Computed values

With r²SCAN+rVV10, we obtain for Ag₂Cl₉PdRb₃ (P3̄m1) a V_zz at the Ag nucleus of 0.60 ×10²¹ V/m² and an Ag quadrupolar asymmetry parameter η_Q of 0.00.

With r²SCAN + spin-orbit coupling, we obtain for nitryl fluoride (NO₂F) (P2₁/c) an electronic band gap at the r2SCAN+SOC level of 4.89 eV.